DFT results

## clean (0001) face of hexagonal-phase La2O3, reaction LaCl3(py)2* + 3 H* (on O) → La vacancy holding 3 H + LaCl3(py)2(g) (py = pyridine) at a top La atom (originally bonded to 6 O), A = 1.20 nm² per surface cell
rev-vdW-DF2//r2SCAN+rVV10 results
remark: not checked against measurements; a state may be metastable
etch product desorption energy: 2.95 eV

## α-aluminium oxide, carbon substituting for oxygen (C_O), spin state with total moment 1 μB for defect charge -1 and 0 μB for defect charge -2, metastable form of the defect at charge -1
r2SCAN results
remark: from an extrapolated curve; such barriers missed their lab check, and real ones can be far lower
classical hole-capture energy barrier from the crossing of the configuration-coordinate curves, initial charge -2: 1.02 eV

## amorphous In-Zn-O with In:Zn = 1:1, In atom (bonded to 5 O; 3.97 Å from the defect) at interstitial H (charge -1; as H on metal; nearest metals Zn at 1.7 Å, Zn at 1.8 Å, Zn at 2.8 Å, Zn at 3.1 Å and In at 3.5 Å)
HSE06 on r2SCAN geometries results
remark: such values missed their lab check, which had only other elements; a learned potential made the glass; usually not the lowest form at this charge
C_Q (e²qQ/h) of ¹¹⁵In: 304 MHz

## SiC (silicon carbide) [F-43m, cubic], vanadium on the silicon sublattice at the C-core 30° Shockley partial dislocation, Burgers vector 1/6⟨112⟩, line along ⟨110⟩, glide plane (111), core structure: glide set, with its core atoms paired along the line, one defect per 12.3 Å of line
HSE06 on r2SCAN geometries results
remark: the same calculation in r2SCAN missed its lab check in Si
dislocation binding energy with the Fermi level at the middle of the band gap, positive if attractive, defect charge +1 in the bulk and 0 at the dislocation core: 0.72 eV
defect–dislocation binding energy for q = +1, positive for attraction: 0.40 eV
defect–dislocation binding energy for q = 0, positive for attraction: 0.77 eV